Calculated properties

| compound | symmetry | system | experimental value | functional | remark | result |
|---|---|---|---|---|---|---|
| CsAg2RhF6 | R-3 | +1.6% uniaxial strain along [11-20] | - | HSE12s+SOC | - | calculated smallest direct gap 4.575 eV |
| Ti4WRu3 | P4/mmm | - | - | DFT-HSE06 | - | lowest optical phonon at the zone centre (negative if imaginary) 82.47 cm⁻¹ |
| Zn$_2$Pd$_2$MgBa | No. 164 | biaxial ε$_∥$ = +1%, (11$\bar{2}$0) plane | - | GAM | - | calculated band gap 0.0 eV |
| HgSrKAs | No. 216 | - | - | r²SCAN+D3(BJ) | - | volume 29 Å³ per atom |
| CS2 | Pa-3 | - | - | MACE-MPA-0+D3(BJ) (machine-learned potential) | - | lowest optical phonon at the zone centre (negative if imaginary) 23.39 cm⁻¹ |
| HgCu$_2$SiSTe$_3$ | No. 8 | - | - | DFT-r2SCAN | - | formation energy -0.2 eV per atom |
| trigonal Se | - | +3% [0001] uniaxial strain, lateral dimensions fixed | unstrained Se (grey (trigonal), P3121): band gap = 1.8 eV | HSE06+D3(BJ) | - | calculated band gap 1.2 eV |
| half-Heusler SnIrNb | - | - | - | PET-OMAD-S (machine-learned potential) | - | shear modulus (Hill average) 60.62 GPa; Young's modulus (Hill average) 163.4 GPa; elastic constant C11 255.4 GPa; elastic constant C12 141.6 GPa; elastic constant C44 63.22 GPa; Poisson's ratio (Hill average) 0.348 |
| B3 BeTe | - | uniaxially strained by -1.5% along [110] | - | DFT-PBEsol | - | lowest optical phonon at the zone centre (negative if imaginary) 474.6 cm⁻¹; mean lattice thermal conductivity at 300 K 85.91 W/(m K); mean lattice thermal conductivity at 300 K with a single isotope of each element 170.8 W/(m K) |
| Hg$_4$PbSe$_2$Te$_3$ | No. 119 | - | - | N12 | - | volume 35 Å³ per atom |
| Al$_2$InPAs$_2$ | No. 119 | uniaxially strained by -2% along [110] | - | DFT-r2SCAN | without LO-TO splitting | highest zone-center phonon frequency 410 cm⁻¹ |
| ZnInYLa | No. 216 | - | - | DFT-HSE06 | - | density of states within about 0.2 eV of the Fermi level 0.580 states/eV per atom; mean Fermi velocity 4.047 10⁵ m/s; shear modulus (Hill average) 32.65 GPa; Young's modulus (Hill average) 81.84 GPa; elastic constant C11 80.00 GPa; elastic constant C12 42.98 GPa |
| In$_3$AlMg$_2$Se$_8$ | No. 166 | - | - | DFT-PBEsol | doubtful | mean electronic relative permittivity 7.873; long-wavelength refractive index (mean over directions) 2.806 |
| Cu$_4$AlTa | No. 216 | - | - | DFT-PBEsol | without LO-TO splitting | highest zone-center phonon frequency 377 cm⁻¹ |
| NaLuO2 | P63/mmc | - | - | DFT-r2SCAN | - | density 7.216 g/cm³; mean distance to the nearest neighbour 2.304 Å; lattice constant a 3.307 Å; lattice constant c 11.18 Å; mean distance from the Na site to its 6 nearest neighbours 2.512 Å |
| TiSiC$_2$ | No. 115 | under 10 GPa pressure | - | DFT (LDA) | - | volume 11 Å³ per atom |
| Ba2IrO4 | I4/mmm | +1.2% shear strain between [100] and [001] | - | DFT-PBEsol | - | density of states within about 0.2 eV of the Fermi level 0.512 states/eV per atom; energy relative to the unstrained cell 0.290 meV/atom; shear stress 0.520 GPa |
| Al$_3$Ga$_4$Ba | No. 123 | - | - | DFT-r2SCAN | - | volume 22 Å³ per atom |
| AgYTe$_2$ | No. 10 | - | - | DFT-PBEsol | - | hole mass (harmonic mean over directions) 0.208 m_e; shear modulus (Hill average) 17.43 GPa; Young's modulus (Hill average) 45.63 GPa; Poisson's ratio (Hill average) 0.308; longitudinal speed of sound in a polycrystal 3.162 km/s |
| CuYSe$_2$ | No. 166 | - | - | DFT-HSE06 | without LO-TO splitting | highest zone-center phonon frequency 308 cm⁻¹ |
| Cu2SrSiTe4 | I222 | - | - | DFT-HSE06 | - | volume 30 Å³ per atom |
| TiAg$_2$BeS$_4$ | No. 121 | -3% [100] uniaxial strain, lateral dimensions fixed | - | r²SCAN+rVV10 | - | calculated smallest direct gap 1.357 eV |
| Nb$_2$C | No. 164 | - | - | DFT-PBEsol | - | density of states within about 0.2 eV of the Fermi level 0.491 states/eV per atom; mean Fermi velocity 2.945 10⁵ m/s; Drude plasma energy (mean over directions) 3.188 eV; Drude plasma energy (in the basal plane) 3.160 eV; resistivity times mean free path, ρλ (mean over directions) 19.48 10⁻¹⁶ Ω m²; resistivity times mean free path, ρλ (in the basal plane) 19.44 10⁻¹⁶ Ω m² |
| ScAl$_2$CrN | No. 123 | - | - | PET-OMat-S (machine-learned potential) | - | shear modulus (Hill average) 34.42 GPa; Young's modulus (Hill average) 93.03 GPa; elastic constant C11 121.8 GPa; elastic constant C12 78.36 GPa; elastic constant C13 84.72 GPa; elastic constant C33 250.4 GPa |